Simulation summary

## NbCoSi in P4/nmm
vdW-DF-cx results
average DOS within approximately ±0.2 eV of the Fermi level: 0.481 states/eV per atom

## Sn3AlZn4Sr2 in No. 115
r²SCAN+SOC results
average DOS within approximately ±0.4 eV of the Fermi level: 0.217 states/eV per atom

## InCs2Br5 in No. 107
r2SCAN meta-GGA results
calculated density: 3.849 g/cm^3
mean NN distance: 2.912 Å
a-axis lattice constant: 8.083 Å
lattice constant c: 10.30 Å
avg. NN distance (Br): 2.627 Å

## AgAu4Pt in No. 36
DFT-LDA results
average DOS within approximately ±0.4 eV of the Fermi level: 0.362 states/eV per atom

## Co2NiS4 in No. 141, nickel-site iron, substitution level 1/4
DFT (PBEsol) results
average DOS within approximately ±0.4 eV of the Fermi level: 0.562 states/eV per atom

## (100) Fe2LuSi2 surface in No. 139, 7.7-Å-thick slab
HSE06 hybrid DFT results
average DOS within approximately ±0.2 eV of the Fermi level: 0.278 states/eV per atom
spin polarization near the Fermi level: 41.63 %
largest atomic spin magnetic moment: 2.702 Bohr magnetons

## Mn2Fe in C2/c
MACE-MPA-0 (machine-learned potential) results
formation energy: -0.03 eV/atom

## ordered Mg0.4Cd0.2Zn0.4O in No. 166, neutral hydrogen at an interstitial site, 40-atom host supercell, chemical potentials taken from the elemental phases
HSE06 hybrid DFT results
remark: doubtful: it includes the strain energy of another functional's geometry
E_f: 2.47 eV

## stannite Cu2CdSnSe4 in I-42m, As substituting for Cu, 12.5% As
HSE06 hybrid DFT results
remark: doubtful: the cell's symmetry or starting geometry may have kept it from a lower structure
computed largest energy gap near the Fermi level: 0.437 eV
computed energy of the lowest unoccupied state relative to the highest occupied state: 0.000 eV
experiment: undoped Cu2CdSnSe4 (stannite, I-42m): band gap = 0.94 eV (direct)

## (111) PdCo3 surface in No. 221, 4.1-Å-thick slab
r2SCAN meta-GGA results
E_surf: 1.91 J m⁻²

## Al2FeRu in No. 225
r2SCAN meta-GGA results
average DOS within approximately ±0.2 eV of the Fermi level: 1.082 states/eV per atom
⟨vF⟩: 2.927 10⁵ m/s
spin polarization near the Fermi level: -81.70 %
largest atomic spin magnetic moment: 1.582 Bohr magnetons

## Al2Mg3Se6 in No. 146, neutral aluminum on the magnesium site, 33-atom host supercell, chemical potentials taken from the elemental phases
WC results
remark: doubtful: it includes the strain energy of another functional's geometry
E_f: 2.18 eV

## InN, indium-site molybdenum, substitution level 1/18
PET-OMat-S (machine-learned potential) results
energy of substitution: 0.61 eV

## Al6Ni in No. 148, neutral aluminum-site vacancy, simulation box of 63 atoms
r2SCAN meta-GGA results
avg. 1NN radial relaxation around the defect (+ outward, − inward): -0.042 Å
maximum change in position of a host atom: 0.227 Å

## ordered InP0.625As0.375 in No. 8
HSE06 hybrid DFT results
a-axis lattice constant: 11.95 Å
lattice parameter b: 8.452 Å
lattice constant c: 10.35 Å
conventional-cell β: 125.3 degrees

## SnVNbTi in No. 216
SevenNet-l3i5 (machine-learned potential) results
shear modulus (VRH average): 21.03 GPa
isotropic Young's modulus in the Voigt–Reuss–Hill (VRH) scheme: 60.05 GPa
second-order elastic constant C11: 145.4 GPa
second-order elastic constant C12: 135.5 GPa
second-order elastic constant C44: 48.89 GPa
polycrystalline Poisson's ratio ν (Hill average): 0.428

## W2TiMoSe8 in Cm, Nb substituting for W (site 2 of 2), 1 in 4
HSE06+D3(BJ) results
energy of substitution: -0.86 eV

## (10-11) Fe6MgGe4 surface in No. 166, 12.6-Å-thick slab
DFT (PBEsol) results
E_surf: 1.68 J m⁻²

## ordered Mg0.5Hg0.5Se in No. 1
OFR2 results
computed largest energy gap near the Fermi level: 1.075 eV
computed energy of the lowest unoccupied state relative to the highest occupied state: 1.075 eV

## ordered ZnSe0.75Te0.25 in No. 25, tellurium-site iodine, substitution level 1/4
rVV10 results
energy of substitution: 0.20 eV

## (11-20) SnHgS surface in No. 156, 7.9-Å-thick slab
HSE06 hybrid DFT results
E_vac − E_VBM: 5.06 eV

## WAs2 in No. 12, tungsten-site tantalum, 25% Ta doping
v2-sregTM results
average DOS within approximately ±0.4 eV of the Fermi level: 0.434 states/eV per atom

## Ir4ZrCaSi4 in No. 123, iridium-site ruthenium, substitution level 1/12
r²SCAN+SOC results
remark: doubtful: it includes the strain energy of another functional's geometry
energy of substitution: 0.33 eV

## (110) ZnNi4 surface in No. 87, 3.9-Å-thick slab
DFT (PBEsol) results
net magnetic moment μ: 0.43 Bohr magnetons per atom